r2SCAN+rVV10 predicts that atomic H adsorbed on hydroxylated MgO(111), with 13.1 bridging OH per nm² (coverage 1.09 per nm²) (remark: the program warned about an electronic state; a self-trapped state could be lower; the gap nearly closes, so it's sensitive to the cell and method) has a shortest interfacial H-O bond, adsorbate H to substrate O of 0.99 Å.
r2SCAN+rVV10 gives atomic H adsorbed on fluorinated bixbyite In2O3(111), with 10.1 F per nm² (adsorbate loading of 0.56 per nm²) (remark: a self-trapped state could be lower; the gap nearly closes, so it's sensitive to the cell and method; one of several forms of this termination) a shortest interfacial H-O bond, adsorbate H to substrate O of 0.99 Å.